PBE+D3(BJ) gives a 2D slab of Pd$_{3}$P$_{2}$S$_{8}$ (space group P-3m1, No. 164) (1 monolayer) a CBM effective mass of 1.74 m0. PBE+D3(BJ) predicts that a 2D slab of Sn$_{2}$TiS$_{6}$ (space group C2/m, No. 12) (thickness of 2 layers) has a CBM effective mass of 0.75 m0. DFT (PBE) predicts that ordered Zn$_{0.5}$Cd$_{0.5}$S$_{0.5}$Se$_{0.375}$Te$_{0.125}$ (space group Pm, No. 6) has a CBM effective mass of 0.09 m0. DFT-LDA gives ordered In$_{0.5}$Ga$_{0.5}$Se (space group R3m, No. 160) (remark: doubtful: the gap is so narrow that the bands may be inverted) a CBM effective mass of 0.06 m0. DFT (PBE) predicts that WV$_{2}$TiO$_{10}$ (space group Pmn2$_{1}$, No. 31) (remark: doubtful) has a CBM effective mass of 1.82 m0. DFT-LDA gives ZnSnO3 (space group C2/m) a CBM effective mass of 0.18 m0. DFT-LDA predicts that ordered YSc$_{0.5}$In$_{1.5}$Al$_{0.5}$Ga$_{0.5}$N$_{4}$ (space group Cm, No. 8) has a CBM effective mass of 0.37 m0. r2SCAN meta-GGA gives GaInHgTe$_{4}$ (space group I-4, No. 82) a CBM effective mass of 0.11 m0.